With transition-state theory on RPBE//r2SCAN+rVV10, we obtain for the etch step (*O)2SiF2 + HCl(g) → (*O)SiClF2 + *OH (HCl breaking the Si-O back bond; once the site has reacted with 1 HF) on SiO₂ (amorphous, free surface OH: 1.4 nm⁻²) (1.45 nm² slab cell, reaction at the Si with starting bonds of 1.58 and 1.58 Å to F and 1.59 and 1.61 Å to O, of which the 1.59 Å one is cleaved) (remark: r2SCAN+rVV10 missed its lab check on barriers; one patch of a glass that a learned potential made; one site of one small amorphous model; the surface is metastable, as it has a lower form) a log10 of the rate of crossing the barrier in s⁻¹ (from the gas at 1 Torr, per free site, 25 °C) of -30.1, a log10 of the rate of crossing the barrier in s⁻¹ (from the gas at 1 Torr, per free site, 250 °C) of -16.5 and a log10 of the rate of crossing the barrier in s⁻¹ (from the gas at 1 Torr, per free site, 600 °C) of -9.2.